Computed values

Formula	Space group	Case	Method	Remark	Work function [eV]	measured
body-centered tetragonal Ga	-	(1 1 0) surface, slab thickness = 6.0 Å	r2SCAN+rVV10	doubtful	4.7	Ga (Cmce): work function 4.2 eV (metallic)
BaCuSi	P213	(0 0 1) surface, slab thickness = 13.1 Å	OFR2	-	2.8	-
VW2Si6	C222	(001) surface, 19.3 Å film	r2SCAN meta-GGA	-	4.3	-
Zr4VN4	I4/m	(1 1 0) surface, slab thickness = 9.8 Å	DFT (PBEsol)	-	2.7	-
TaWCr2	Fm-3m	(1 1 0) surface, slab thickness = 4.3 Å	rev-vdW-DF2	-	4.7	-
ZrTaC2	Pmmn	(0 1 0) surface, slab thickness = 9.1 Å	r2SCAN+rVV10	-	3.5	-
TiCo2NiSi2	P21/m	(0 1 0) surface, slab thickness = 7.3 Å	r2SCAN meta-GGA	-	4.6	-
PtPd2Au	C2/m	(11-20) surface, slab thickness = 6.9 Å	r2SCAN meta-GGA	-	4.9	-
Zn2Ga2Al3	C2/m	(1 0 0) surface, slab thickness = 11.4 Å	HSE03	-	4.3	-
NiCu3	P4/mmm	(1 1 0) surface, slab thickness = 3.5 Å	DFT-LDA	-	5.2	-
CoAgCu5	R3m	(11-20) surface, slab thickness = 5.2 Å	DFT (PBEsol)	-	4.5	-
MnFeHfSi2	I-4m2	(1 0 0) surface, slab thickness = 5.5 Å	HLE17	doubtful	5.0	-
Ti2CO	I41/amd	(110) surface, 7.5 Å film	r2SCAN meta-GGA	-	3.1	-
LaSc2Al3	P4/mmm	(1 1 0) surface, slab thickness = 7.3 Å	DFT-LDA	-	3.8	-
AuAg4In	Cmmm	(1 0 0) surface, slab thickness = 8.2 Å	DFT (PBEsol)	-	4.5	-
CaNiSb2	P4/nmm	(100) surface, 8.6 Å film	HISS	doubtful	4.2	-